Computed values

Crystal & System & Method & Result \\
\hline
aqueous [MoOF4(H2O)] complex & distorted octahedral, S = 0 & B3LYP-D4/C-PCM with no outer waters & r(O–H) for the most positive H 0.972 Å; E_ZPE 95.6 kJ mol⁻¹; coordination number of molybdenum 6 \\
[SiF(OH)4]⁻ in aqueous solution & five-coordinate TBP, S = 0 & B3LYP-D4/C-PCM with no outer waters & r(O–H) for the most positive H 0.968 Å; E_ZPE 158.1 kJ mol⁻¹; coordination number of silicon 5 \\